o-HfO$_2$ in Pca2$_1$, substitutional Sr impurity at the Hf site paired with H in an interstitial position, charge 0, spin 1/2, about C1 symmetry, nucleus: H with 1 O at 0.97 Å, 1 Sr at 2.41 Å and 1 Hf at 2.48 Å, part of the defect, 3.54 Å from the atom with the most spin | HSE06 (remark: this charge is never the stable one; the electron may be partly the host's own) | principal ¹H hyperfine value (smallest in size): -1.08 MHz | principal ¹H hyperfine value (middle in size): -1.49 MHz | principal ¹H hyperfine value (largest in size): 2.55 MHz
quartz-type GeO$_2$, H in an interstitial position paired with H in an interstitial position, charge +1, spin 1/2, about C1 symmetry, nucleus: H with 1 O at 0.98 Å, part of the defect, 2.47 Å from the atom with the most spin | HSE06 (remark: this charge is never the stable one) | principal ¹H hyperfine value (smallest in size): -3.99 MHz | principal ¹H hyperfine value (middle in size): 4.18 MHz | principal ¹H hyperfine value (largest in size): -6.83 MHz
theta-Al$_2$O$_3$, substitutional Ga impurity at the Al site paired with H in an interstitial position, charge 0, spin 1/2, on the Al site with 4 O at a mean 1.77 Å, about C1 symmetry, nucleus: H with 1 O at 1.49 Å, part of the defect and with the most spin | HSE06 (remark: this charge is never the stable one) | principal ¹H hyperfine value (smallest in size): 872 MHz | principal ¹H hyperfine value (middle in size): 884 MHz | principal ¹H hyperfine value (largest in size): 902 MHz
cubic Y$_2$O$_3$, substitutional Hf impurity at the Y site paired with H in an interstitial position, charge -1, spin 1/2, on the Y site with 6 O at a mean 2.28 Å, about C1 symmetry, nucleus: H with 4 Y at 2.28 to 2.37 Å and 5 O at 2.54 to 2.61 Å, part of the defect, 4.23 Å from the atom with the most spin | HSE06 | principal ¹H hyperfine value (smallest in size): -0.26 MHz | principal ¹H hyperfine value (middle in size): -0.29 MHz | principal ¹H hyperfine value (largest in size): 0.92 MHz
h-BN, B-on-N antisite paired with H in an interstitial position, at the measured lattice, charge 0, spin 1/2, about Cs symmetry, nucleus: H with 2 B at 1.24 to 1.38 Å, part of the defect, 1.24 Å from the atom with the most spin | HSE06 | principal ¹H hyperfine value (smallest in size): 14.4 MHz | principal ¹H hyperfine value (middle in size): 38.1 MHz | principal ¹H hyperfine value (largest in size): 51.4 MHz